Calculations on the reaction Mo((CH3)3CN)2* + O* → Mo(CH3C(CH2)(CH3)N)((CH3)3CN)* + OH* on Mo(110) with RPBE//rev-vdW-DF2 (remark: a ligand is bound by another atom than usual) yield an activation barrier with respect to the separately adsorbed reactants of 1.50 eV. With RPBE//rev-vdW-DF2, we obtain for the reaction CH3C(O)CHC(CH2)O* + O* → CH2C(O)CHC(CH2)O* + OH* on Ru(10-11) an activation barrier with respect to the separately adsorbed reactants of 1.28 eV.